According to BEEF-vdW, Hf2SrBaO6 (space group No. 44) (compare: elements) has a BEEF-vdW formation energy of -3.390 eV per atom and a Bayesian error estimate for the energy of formation (BEEF-vdW) of 0.318 eV per atom.
At the BEEF-vdW level, Be2Os (space group No. 227) (compare: mixture) shows a BEEF-vdW formation energy of -0.260 eV per atom, a Bayesian error estimate for the energy of formation (BEEF-vdW) of 0.020 eV per atom, an uncertainty in the energy above the competing-phase mixture of 46 meV/atom and a proportion of ensemble members predicting it to be more stable than the competing-phase mixture of 38 %.
At the BEEF-vdW level, Be2LiKH6 (space group No. 5) (compare: mixture) shows a BEEF-vdW formation energy of -0.248 eV per atom, a Bayesian error estimate for the energy of formation (BEEF-vdW) of 0.149 eV per atom, an uncertainty in the energy above the competing-phase mixture of 5 meV/atom and a proportion of ensemble members predicting it to be more stable than the competing-phase mixture of 100 %.
According to BEEF-vdW, La4CNTeCl3 (space group No. 160) (compare: mixture) has a BEEF-vdW formation energy of -1.489 eV per atom, a Bayesian error estimate for the energy of formation (BEEF-vdW) of 0.157 eV per atom, an uncertainty in the energy above the competing-phase mixture of 28 meV/atom and a proportion of ensemble members predicting it to be more stable than the competing-phase mixture of 0.0 %.